First-principles data

- 16-formula-unit anatase TiO$_2$ cell containing 1 Be_Ti and 1 oxygen vacancy (V_O), space group P1, fully optimized lattice, most stable atomic arrangement found: r2SCAN+rVV10 (remark: not checked against measurements) smallest of the lattice parameters a, b and c 3.770 Å, length of the second-longest cell vector 3.777 Å, lattice constant along the longest crystallographic axis 9.578 Å, V/f.u. 34.10 Å^3, maximum atomic offset with respect to the ideal structure 0.78 Å
- CF/α-Al$_2$O$_3$(0001) adsorption system, bare surface, undissociated, 0.73 molecules/nm²: r2SCAN+rVV10 (remark: not checked against measurements; at best metastable, as a reacted form is lower in r2SCAN+rVV10) adsorption energy, defined as E(adsorbate/surface) − E(surface) − E(free adsorbate) -1.75 eV
- GaN, interstitial W, charge +3, spin 1/2, about Cs symmetry, nucleus: Ga with 4 N at 1.86 to 2.12 Å and 1 Ga at 2.48 Å, 3.29 Å from the atom with the most spin, mean of 2 alike: HSE06 hybrid DFT (remark: the isotropic part lacks core polarization) gallium-69 hyperfine parameter along the principal axis of weakest coupling 74.1 MHz, middle principal value of A(⁶⁹Ga) by magnitude 74.9 MHz, largest-magnitude principal value of the ⁶⁹Ga hyperfine tensor 85.1 MHz
- rhombohedral ZnInGaO$_4$ (#160), vacancy on the Zn sublattice, ordered cell, defect charge -2: r2SCAN meta-GGA (remark: a lower structure may have been missed; this charge state may not be the stable one) shortest vacancy–O distance 2.06 Å, vacancy–O distance (2nd to 4th nearest O atoms) 2.22 Å, vacancy–O distance (5th nearest O atom) 2.58 Å
- Ag (Fm-3m), in shear on (110) along [1-10], other stresses relaxed: r2SCAN meta-GGA (remark: so low a stress is rough, and there may be a later peak) true (Cauchy) shear stress when sheared by 17.5% 1.33 GPa, true (Cauchy) shear stress when sheared by 21% 1.16 GPa
- cubic RhAl (#221), freestanding 1.05 nm thick membrane with (110) surface orientation, made, 5 atomic planes, ordered array of 8 H adatoms per nm² on the upper surface, at 300 K, current flow in the [001] direction: RPBE on rescaled r2SCAN geometries (remark: not checked against measurements) Sharvin conductance per unit width 7.34 G₀/nm, G$_{ballistic}$/A 0.533 ×10¹⁵ S/m², ballistic conductance per unit area relative to bulk 1.11, CRTA conductivity divided by the bulk value at identical τ 1.01, ballistic conductance relative to the clean film along the same crystal direction 0.814
- the aqueous cleavage of the Si-H bond of Si(GeH3)2(OH)-H (a cluster model of SiGe) by HF, 3 further explicit waters, etchant at 1 mol/L, associative path: ωB97M-V/SMD//B3LYP-D4 (remark: this method missed its lab check) G$_{rel}$ of the reactant complex (RC) at 25 °C, with the infinitely separated reactants set to zero 16.0 kJ mol⁻¹, ΔG(separated reactants → TS1) for Si-F formation with 2 H transfers at 25 °C 55.8 kJ mol⁻¹, free energy ΔG of the reaction intermediate referenced to infinitely separated reactants (adduct, 25 °C) 54.8 kJ mol⁻¹, Gibbs free energy of TS2 (Si–H bond cleavage with H transfer) relative to the separated reactants at 25 °C 69.7 kJ mol⁻¹, Gibbs energy ΔG of the post-reactive complex relative to the reactants at infinite separation (25 °C) -72.5 kJ mol⁻¹
- the gas-phase dissociative electron attachment e⁻ + TiF4(NH3) → TiF4⁻ + NH3: ωB97M-V//ωB97X-D3(BJ) (remark: not checked against measurements) thermodynamic energy threshold E$_{thr}$ at 0 K -1.01 eV
- NH$_2$/NH-terminated amorphous Si$_3$N$_4$ (4.3 NH$_2$/nm², 4.3 NH/nm²), imidazole adsorbed, 1.16 nm² supercell: transition-state theory on ωB97M-V//r2SCAN+rVV10 (remark: not checked against measurements; one patch of a glass that a learned potential made; the slab has a lower form) Arrhenius E$_{des}$ for intact molecular desorption at 250 °C 0.84 eV, log10 of the molecular desorption rate constant in s⁻¹ at 150 °C 7.1, log10 of the molecular desorption rate constant in s⁻¹ at 250 °C 9.1, log10 of the molecular desorption rate constant in s⁻¹ at 350 °C 10.3, log10 of the molecular desorption rate constant in s⁻¹ at 450 °C 11.3
- the reaction CH3C(CH)CH* → CH3CCH* + CH* on Mo(110): harmonic transition-state theory on optB88-vdW//rev-vdW-DF2 (remark: the same calculation in rev-vdW-DF2 missed its lab check on barriers) lg(k$_{fwd}$/s⁻¹) at 200 °C 9.8, lg(k$_{fwd}$/s⁻¹) at 300 °C 10.3, lg(k$_{fwd}$/s⁻¹) at 400 °C 10.7, lg(k$_{rev}$/s⁻¹) at 300 °C, site-normalised, unit coverages 0.1
- product complex of the gas-phase protolysis Rh(CH2CHCHCH2)Cp + N2H4 → Rh(CH2CHCHCH2)(NH2NH) + CpH, S = 0: PW6B95-D3(BJ)//ωB97X-D3(BJ) (remark: not checked against measurements) enthalpy minus the summed enthalpies of the isolated reactants, all at 298 K 99.8 kJ mol⁻¹
- PtO$_2$ adsorbate on Pt(111): optB88-vdW//rev-vdW-DF2 (remark: the same calculation in rev-vdW-DF2 missed its lab check on binding energies) Gibbs adsorption energy within the harmonic approximation at 200 °C and 10 Pa -1.64 eV, Gibbs adsorption energy within the harmonic approximation at 300 °C and 10 Pa -1.37 eV, Gibbs adsorption energy within the harmonic approximation at 400 °C and 10 Pa -1.11 eV